Computed values

amorphous HfO2 with 6.7 OH per nm², inhibitor layer of 2,2,6,6-tetramethyl-3,5-heptanedione (enol) (bound by Hthd + OH* → C11H19O2* + H2O), 1.19 nm² cell
functional: ωB97M-V//r2SCAN+rVV10
remark: r2SCAN+rVV10 missed its lab check on layers' densities and losses; one patch of a glass that a learned potential made
reaction energy per added molecule (from 0 to 0.8 per nm²): -1.01 eV
reaction energy per added molecule (from 0.8 to 1.7 per nm²): -1.09 eV
reaction energy per added molecule (from 1.7 to 2.5 per nm²): 1.71 eV

clean Cu2O(111), ordered monolayer of the phosphonic acid C11H23O3P (R-PO(OH)2 → RPO3H* + H*, R = undec-10-enyl, H* on a surface anion)
functional: BEEF-vdW on rev-vdW-DF2 geometries
remark: not checked against measurements; a non-stoichiometric surface may be more stable; a small difference, which magnifies errors; at one density or more, not every molecule is bonded to the surface; at one density or more, protons moved, so the layer isn't quite the equation's product; at one density or more, includes a rearrangement of the surface
reaction energy per added molecule (on going from 3.23 to 4.84 per nm², negative if favourable): -0.9 eV

clean (0001) facet of Ru, inhibitor layer of HCOOH (bound by HCOOH → CHO2* + ½ H2), 1.57 nm² cell
functional: optB88-vdW//r2SCAN+rVV10
remark: r2SCAN+rVV10 missed its lab check on layers' densities and losses
reaction energy per added molecule (from 0 to 0.6 per nm²): -1.38 eV
reaction energy per added molecule (from 0.6 to 1.3 per nm²): -1.44 eV
reaction energy per added molecule (from 1.3 to 2.5 per nm²): -1.51 eV
reaction energy per added molecule (from 2.5 to 3.2 per nm²): -1.46 eV
reaction energy per added molecule (from 3.2 to 4.4 per nm²): -1.48 eV
reaction energy per added molecule (from 4.4 to 5.1 per nm²): -1.56 eV

bare W(110), ordered monolayer of the phosphonic acid C12H27O3P (R-PO(OH)2 → RPO3H* + ½ H2, R = dodecyl)
functional: optB88-vdW on rev-vdW-DF2 geometries
remark: not checked against measurements; a small difference, which magnifies errors
reaction energy per added molecule (on going from 3.54 to 4.04 per nm², negative if favourable): -4.4 eV
reaction energy per added molecule (on going from 4.04 to 4.72 per nm², negative if favourable): -5.4 eV

bare Cu(111), inhibitor layer of butylsilane (bound by SiH3(nBu) → SiC4H11* + ½ H2), 1.48 nm² cell
functional: r2SCAN+rVV10
remark: this method missed its lab check on layers' densities and losses
reaction energy per added molecule (from 0 to 0.7 per nm²): -1.20 eV
reaction energy per added molecule (from 0.7 to 1.3 per nm²): -1.17 eV
reaction energy per added molecule (from 1.3 to 2 per nm²): -1.29 eV
reaction energy per added molecule (from 2 to 2.7 per nm²): -1.09 eV
reaction energy per added molecule (from 2.7 to 3.4 per nm²): -0.82 eV
reaction energy per added molecule (from 3.4 to 4 per nm²): -1.25 eV

amorphous SiO2 surface bearing 4.1 OH groups per nm², inhibitor layer of dichlorodimethylsilane (bound by SiMe2Cl2 + H* → SiC2H6Cl* + HCl), 1.45 nm² cell
functional: r2SCAN+rVV10
remark: this method missed its lab check on layers' densities and losses; one patch of a glass that a learned potential made; the slab has a lower form; this layer may not form
reaction energy per added molecule (from 0 to 0.7 per nm²): -0.58 eV
reaction energy per added molecule (from 0.7 to 1.4 per nm²): -0.37 eV
reaction energy per added molecule (from 1.4 to 2.1 per nm²): -0.26 eV
reaction energy per added molecule (from 2.1 to 2.8 per nm²): -0.19 eV
reaction energy per added molecule (from 2.8 to 3.4 per nm²): 0.22 eV

TiN(111) surface with a full O monolayer at bulk-continuation N sites, one in three O present as O-H, inhibitor layer of butylphosphonic acid (bound by BuPO3H2 → BuPO3H2*), 1.62 nm² cell
functional: r2SCAN+rVV10
remark: this method missed its lab check on layers' densities and losses
reaction energy per added molecule (from 0 to 0.6 per nm²): -1.58 eV
reaction energy per added molecule (from 0.6 to 1.2 per nm²): -1.97 eV
reaction energy per added molecule (from 1.2 to 1.8 per nm²): -1.78 eV
reaction energy per added molecule (from 1.8 to 2.5 per nm²): -2.01 eV
reaction energy per added molecule (from 2.5 to 3.1 per nm²): -1.72 eV
reaction energy per added molecule (from 3.1 to 3.7 per nm²): -1.95 eV

clean Ag(111) single-crystal surface, ordered monolayer of the phosphonic acid C18H39O3P (R-PO(OH)2 → RPO3H* + ½ H2, R = octadecyl)
functional: optB88-vdW on rev-vdW-DF2 geometries
remark: not checked against measurements; a small difference, which magnifies errors
reaction energy per added molecule (on going from 3.47 to 3.97 per nm², negative if favourable): -3.7 eV
reaction energy per added molecule (on going from 3.97 to 4.63 per nm², negative if favourable): -3.1 eV

bare monoclinic WO3(001), ordered monolayer of the phosphonic acid C11H25O3P (R-PO(OH)2 → RPO3H* + H*, R = undecyl, H* on a surface anion)
functional: rev-vdW-DF2
remark: not checked against measurements; a small difference, which magnifies errors; at one density or more, protons moved, so the layer isn't quite the equation's product
reaction energy per added molecule (on going from 1.84 to 3.69 per nm², negative if favourable): -2.7 eV

clean Ta(110) single-crystal surface, ordered monolayer of the thiol C12H26S (R-SH → RS* + ½ H2, R = dodecyl)
functional: r2SCAN+rVV10 on rev-vdW-DF2 geometries
remark: not checked against measurements; a small difference, which magnifies errors
reaction energy per added molecule (on going from 3.72 to 4.35 per nm², negative if favourable): -3.5 eV
reaction energy per added molecule (on going from 4.35 to 5.21 per nm², negative if favourable): -2.9 eV

amorphous MoO3 with 4.1 OH/nm² (model of the native oxide on Mo), inhibitor layer of aniline (bound by aniline + OH* → C6H6N* + H2O), 1.46 nm² cell
functional: optB88-vdW//r2SCAN+rVV10
remark: r2SCAN+rVV10 missed its lab check on layers' densities and losses; one patch of a glass that a learned potential made; this layer may not form
reaction energy per added molecule (from 0 to 0.7 per nm²): -0.19 eV
reaction energy per added molecule (from 0.7 to 1.4 per nm²): 0.03 eV
reaction energy per added molecule (from 1.4 to 2 per nm²): -0.15 eV
reaction energy per added molecule (from 2 to 2.7 per nm²): -0.09 eV
reaction energy per added molecule (from 2.7 to 3.4 per nm²): 0.53 eV

β-phase Si3N4(0001) (areal densities: OH 6.0 nm⁻², NH 6.0 nm⁻²), ordered monolayer of the silanetriol C11H26O4Si (O-H* + R-Si(OH)3 → O-Si(OH)2R* + H2O, R = 11-hydroxyundecyl)
functional: rev-vdW-DF2
remark: not checked against measurements; the silanes aren't cross-linked; a small difference, which magnifies errors
reaction energy per added molecule (on going from 2.00 to 4.00 per nm², negative if favourable): -0.9 eV